a free-standing (101) film of 8 cation layers cut from polar orthorhombic (Pca21) Hf0.5Zr0.5O2, polar axis c, Hf and Zr in alternate planes, at -3% biaxial strain, with 1 × (OH⁻ added on the positive face and H⁺ added on the negative face) per 35 Å² cell / r²SCAN+rVV10 (remark: not checked against measurements) / bond length averaged over cation layer 7 counting inward from the face toward which the polarization points: 2.109 Å / bond length averaged over cation layer 8 counting inward from the face toward which the polarization points: 2.061 Å
unsupported 8-cation-layer ZrO$_{2}$ (100) slab cleaved from the tetragonal P42/nmc phase, clean (1×2) slab, indexed to a 3.6 Å × 3.6 Å × 5.2 Å cell / r²SCAN+rVV10 (remark: not checked against measurements; it may have no barrier to the lower form; only metastable) / average nearest-neighbour bond length in cation plane 7 starting from the higher-vacuum-level face: 2.149 Å / average nearest-neighbour bond length in cation plane 8 starting from the higher-vacuum-level face: 2.124 Å